{"formula": "the transition state of the gas-phase ligand exchange TiH3I + SiH4 → TiH4 + SiH3I", "case": "singlet path", "xc": "ωB97X-D3(BJ)", "forming Si–I bond length [Å]": 2.62, "MBO of the forming Si–I bond": 0.73}